r2SCAN+rVV10 predicts that the band of the Hf-O stretch of O bonded to Hf and Si (mixed with the Si-O stretch of O bonded to Hf and Si; one mode per cell) at the reacting site after the step Hf-O-H* + SiH3(NiPr2) → Hf-O-SiH3* + HNiPr2 (earlier: HfCl4 binds at O-H and loses Cl as HCl, then H2O replaces the grafted group's Cl with OH, releasing HCl (three times)) on alpha-cristobalite SiO2 (101) surface carrying 4.9 × 10¹⁴ single silanols/cm² (computational cell 1.6 nm² in area) (remark: the product may have lower forms) has a bond length averaged over the stretching bonds of 1.927 Å and a Cartesian harmonic force constant k coupling the two atoms along their bond of 21.5 eV/Å².